{"formula": "adsorbate-free Rh(111)", "case": "band of the Rh-Si stretch of Si bonded to three C and Rh (mixed with the skeletal bend at Si bonded to three C and Rh; one mode per cell) at the reacting site after the step SiMe3(NMe2) → SiMe3* + NMe2*, cell area 1.0 nm²", "xc": "r²SCAN+rVV10", "remark": "such values missed their lab check in r2SCAN+rVV10; the product may have lower forms", "harmonic frequency [cm⁻¹]": 312, "harmonic frequency with H replaced by D [cm⁻¹]": 289}
{"formula": "β-Si3N4(10-10) (NH2: 4.5 nm⁻², NH: 4.5 nm⁻²)", "case": "band of the symmetric N-H stretch of weakly hydrogen-bonded NH2 bonded to Si (one mode per cell) at the reacting site after the step N-H* + HfCl4 → N-HfCl3* + HCl, cell area 1.3 nm²", "xc": "DFT-PBEsol", "remark": "such values missed their lab check in r2SCAN+rVV10; the product may have lower forms", "harmonic frequency [cm⁻¹]": 3312}
{"formula": "α-cristobalite SiO2(101) with 4.9 single silanols per nm²", "case": "band of the skeletal bend at CH bonded to two C and Hf (the lower in wavenumber of 2 such; 4 modes per cell) at the reacting site after the step O-H* + HfCp2Me2 → O-Hf(C5H5)2Me* + CH4, 1.6 nm² cell", "xc": "DFT-PBEsol", "remark": "such values missed their lab check in r2SCAN+rVV10; the product may have lower forms", "mean harmonic wavenumber weighted by IR intensity [cm⁻¹]": 610}
{"formula": "2H-moly disulfide", "case": "oxygen-chlorine pair (O_S–Cl_S), 2H polytype, at the measured lattice, charge +1, C3v symmetry, local vibrational mode: the 3rd highest of 3, mostly of atoms other than the defect's O, in a phonon gap", "xc": "RPBE", "remark": "its lab check passed, but had no case like this", "harmonic vibrational frequency [cm⁻¹]": 240}
{"formula": "clean GaAs(110) slab", "case": "band of the umbrella of CH3 bonded to N (mixed with the antisymmetric deformation of CH3 bonded to Si; 2 modes per cell) at the reacting site after the step SiMe3(NMe2) → SiMe3* + NMe2*, cell area 1.4 nm²", "xc": "r²SCAN+rVV10", "remark": "the product may have lower forms", "mean harmonic wavenumber weighted by IR intensity [cm⁻¹]": 1430, "harmonic frequency with H replaced by D [cm⁻¹]": 1072}
{"formula": "zinc-blende cadmium(II) telluride", "sg": "F-43m", "case": "phosphorus-arsenic pair (P_Te–As_Te), charge +1, Cs symmetry, local vibrational mode: the highest of 4, mainly a stretch of As-P", "xc": "PBEsol at r²SCAN's lattice", "ω_harm (64-site cell, 1 k-point) [cm⁻¹]": 358}
{"formula": "zircon-type hafnium(IV) silicate", "case": "silicon-phosphorus pair (Si_Hf–P_Si), charge +1, Cs symmetry, local vibrational mode: the 2nd highest of 2", "xc": "PBEsol at r²SCAN's lattice", "remark": "its lab check passed, but had no case like this; the structure may be metastable in r2SCAN; may lie within the host's longitudinal optical band", "harmonic vibrational frequency [cm⁻¹]": 1122}
{"formula": "θ-aluminum(III) oxide", "sg": "C2/m", "case": "nitrogen-nitrogen pair (N_O–N_O), charge +2, at a 3-fold site of O, Ci symmetry, local vibrational mode: the only one, mainly a stretch of N-N", "xc": "DFT (r2SCAN)", "remark": "its lab check passed, but had no case like this", "harmonic vibrational frequency [cm⁻¹]": 1502, "harmonic LVM frequency (defect nitrogen pair as ¹⁵N¹⁵N instead of ¹⁴N¹⁴N) [cm⁻¹]": 1452}
{"formula": "adsorbate-free Mo(110)", "case": "band of the in-plane vibration of H bonded to three Mo (the lower in wavenumber of 2 such; one mode per cell) at the reacting site before the step OMe* + H* → MeOH (earlier: MeOH dissociates at a bond to H), cell area 1.1 nm²", "xc": "rev-vdW-DF2", "remark": "such values missed their lab check in r2SCAN+rVV10", "harmonic frequency [cm⁻¹]": 773}
{"formula": "4H-carborundum", "sg": "P6_3mc", "case": "phosphorus-magnesium pair (P_C–Mg_Si), 4H polytype, charge 0, Cs but nearly C3v symmetry, local vibrational mode: the 4th highest of 4, mostly of atoms other than the defect's Mg, in a phonon gap", "xc": "DFT (r2SCAN)", "remark": "its lab check passed, but had no case like this", "harmonic vibrational frequency [cm⁻¹]": 695, "vibrational frequency in the harmonic approximation with magnesium-26 rather than magnesium-24 in the defect center [cm⁻¹]": 694}
{"formula": "hydroxylated m-ZrO2(-111) surface at a bridging OH coverage of 4.5 nm⁻²", "case": "band of the bend of OH bonded to Hf and two Zr (the lower in wavenumber of 2 such; one mode per cell) at the reacting site before the step O-H* + O-HfCl3* → (O)2HfCl2* + HCl (earlier: HfCl4 binds at O-H and loses Cl as HCl), cell area 1.3 nm²", "xc": "r²SCAN+rVV10", "remark": "such values missed their lab check in r2SCAN+rVV10", "harmonic frequency [cm⁻¹]": 651, "harmonic frequency with H replaced by D [cm⁻¹]": 495}
{"formula": "otherwise H-covered Si0.75Ge0.25(001)-2×1", "case": "band of the antisymmetric Si-H stretch of SiH3 bonded to Si (4 modes per cell) at the reacting site after the step Si2H6(g) → SiH3* + SiH3* (at the two atoms of one dimer (bare Si and bare Si)), 2.4 nm² cell", "xc": "rev-vdW-DF2", "remark": "the product may have lower forms", "mean harmonic wavenumber weighted by IR intensity [cm⁻¹]": 2139}
{"formula": "β-gallium sesquioxide", "case": "silicon-lithium pair (Si_Ga–Li_Ga), charge +1, at a 4-fold site of Ga, C1 symmetry, local vibrational mode: the highest of 3, mainly a stretch of O-Si", "xc": "PBEsol at r²SCAN's lattice", "remark": "its lab check passed, but had no case like this", "harmonic vibrational frequency [cm⁻¹]": 951}
{"formula": "wurtzite zinc monoxide", "case": "nitrogen-silver pair (N_O–Ag_Zn), charge -1, C3v symmetry, local vibrational mode: the only one, 2-fold degenerate", "xc": "PBEsol at r²SCAN's lattice", "remark": "its lab check passed, but had no case like this", "harmonic vibrational frequency [cm⁻¹]": 613}
{"formula": "adsorbate-free Co(0001)", "case": "band of the Co-Mo stretch of Mo bonded to two Cl, four Co and O (mixed with the motion of the slab's own bonds; symmetric Co-O stretch of O bonded to two Co and Mo; one mode per cell) at the reacting site after the step MoO2Cl2 → MoOCl2* + O*, cell area 0.8 nm²", "xc": "DFT-PBEsol", "remark": "such values missed their lab check in r2SCAN+rVV10; the product may have lower forms; less sure, as it couples to atoms that were held", "harmonic frequency [cm⁻¹]": 318}
{"formula": "cubic zinc monoselenide", "case": "indium-aluminum pair (In_Zn–Al_Zn), charge 0, Cs symmetry, local vibrational mode: the 3rd highest of 3", "xc": "RPBE at r²SCAN's lattice", "ω_harm (64-site cell, 1 k-point) [cm⁻¹]": 275}